compound	symmetry	method	remark	net moment [μB/atom]
HfAmBa$_{2}$O$_{6}$	P4/mmm, no. 123	r²SCAN	-	0.00
MnMg$_{4}$B$_{10}$	P6/mmm, no. 191	r²SCAN	the magnetic order is undecided	0.00
In2GeTe	I-42d	HSE06	-	0.00
NbSe5	C2/m	rev-vdW-DF2	-	0.00
Al$_{14}$Ca$_{11}$O$_{32}$	C2, no. 5	HSE06	-	0.00
AuLa$_{3}$O	Pnma, no. 62	r²SCAN	-	0.00
Pd$_{5}$Si	C2/m, no. 12	r²SCAN	-	0.00
Mg4Al3	P6/mmm	r²SCAN+rVV10	-	0.00